{"compound": "hexagonal Sn2Al3RuY3", "space_group": "P-62m, #189", "system": "neutral Al vacancy, in the aluminum-rich limit", "method": "r2SCAN", "unrelaxed formation energy [eV]": 2.41, "change of net moment [μB]": 0.0}